{"compound": "rock-salt NbC", "space_group": "Fm-3m", "system": "(001) surface, 11.2 Å film", "method": "GGA-PBEsol", "remark": "doubtful: it includes the strain energy of another functional's geometry", "surface energy [J/m2]": 1.73, "measured": "NbC (Fm-3m): mean surface energy = 2.35 J/m²"}
{"compound": "ordered Mg0.25Zn0.75O", "space_group": "P3m1", "system": "(11-20) facet, 6.5 Å thick layer", "method": "GGA-PBE", "remark": "doubtful: it includes the strain energy of another functional's geometry", "surface energy [J/m2]": 1.20}
{"compound": "SnBaGe2", "space_group": "Cmcm", "system": "(0 0 1) facet, 7.8 Å thick layer", "method": "PET-MAD-S 1.6 (machine-learned potential)", "surface energy [J/m2]": 0.40}
{"compound": "Ru3Mn2", "space_group": "Immm", "system": "(0 0 1) facet, 6.6 Å thick layer", "method": "PET-OMat-S (machine-learned potential)", "remark": "not the ground state", "surface energy [J/m2]": 2.73}
{"compound": "ZnPdMg4", "space_group": "C2/m", "system": "(1 0 0) facet, 10.0 Å thick layer", "method": "GGA-PBE", "surface energy [J/m2]": 0.70}
{"compound": "GaIn2", "space_group": "I4/mmm", "system": "(0 0 1) facet, 12.6 Å thick layer", "method": "GGA-PBEsol", "surface energy [J/m2]": 0.46}
{"compound": "ordered Hf0.5Zr0.5O2", "space_group": "Pmmn", "system": "(0 1 0) facet, 7.2 Å thick layer", "method": "MACE-MPA-0 (machine-learned potential)", "surface energy [J/m2]": 0.88}
{"compound": "w-boron nitride", "space_group": "P6_3mc", "system": "(10-10) facet, 15.5 Å thick layer", "method": "GGA-PBE", "surface energy [J/m2]": 1.93}
{"compound": "BiP", "space_group": "R3m", "system": "(11-20) surface, 12.2 Å film", "method": "PBE+D3(BJ)", "remark": "doubtful: it includes the strain energy of another functional's geometry", "surface energy [J/m2]": 0.84}
{"compound": "KLiNb2Se4", "space_group": "P-3m1", "system": "(11-20) surface, 7.0 Å film", "method": "PET-OMat-S (machine-learned potential)", "surface energy [J/m2]": 0.81}
{"compound": "PtLi2Sb", "space_group": "F-43m", "system": "(1 1 0) facet, 9.0 Å thick layer", "method": "SevenNet-l3i5 (machine-learned potential)", "surface energy [J/m2]": 0.48}
{"compound": "AgBiS2 (silver bismuth sulfide)", "space_group": "R-3m", "system": "(11-20) facet, 4.0 Å thick layer", "method": "PW91", "remark": "doubtful: it includes the strain energy of another functional's geometry", "surface energy [J/m2]": 0.19}
{"compound": "zinc-blende BP", "space_group": "F-43m", "system": "(110) surface, 6.4 Å film", "method": "MACE-MPA-0 (machine-learned potential)", "surface energy [J/m2]": 1.70}
{"compound": "CrTiSe2", "space_group": "P-3m1", "system": "(10-10) facet, 12.7 Å thick layer", "method": "GGA-PBE", "surface energy [J/m2]": 0.45}
{"compound": "Hf2CN", "space_group": "P-3m1", "system": "(10-10) facet, 11.0 Å thick layer", "method": "r2SCAN+SOC", "remark": "doubtful: it includes the strain energy of another functional's geometry", "surface energy [J/m2]": 2.68}
{"compound": "GaIn2As3", "space_group": "P3m1", "system": "(11-20) facet, 8.4 Å thick layer", "method": "GGA-PBEsol", "surface energy [J/m2]": 0.53}